Calculated properties

One Ne atom in hydrogenated amorphous carbon with 36 atomic percent hydrogen (simulated as C96H54) (at one cell's lowest site, centred 2.38 Å from the nearest atom of the undisturbed glass, closest contact Ne to H 2.43 Å) was studied in rev-vdW-DF2 on r²SCAN+rVV10 geometries (remark: not checked against measurements; the glass is a bond-switching model), where its E_sol (vs. free gas, < 0 if bound) equals 0.03 eV.